Simulation summary

[transition-state theory on r2SCAN+rVV10] clean (110) surface of copper, reaction Ru(tmm)(CO)3 → Ru(tmm)(CO)2* + CO* (Ru(tmm)(CO)3 = tricarbonyl(trimethylenemethane)ruthenium) at a full inhibitor layer of (dimethylamino)trimethylsilane (bound by SiMe3(NMe2) → SiC5H14N* + ½ H2; 1.9 per nm²), at a gas pressure of 10 Pa, in a 1.08 nm² simulation cell (remark: not checked against measurements; from a constrained structure, not a true saddle; with estimated vibrations): log10(A / s⁻¹) for the reaction from the adsorbed state at 250 °C = 12.5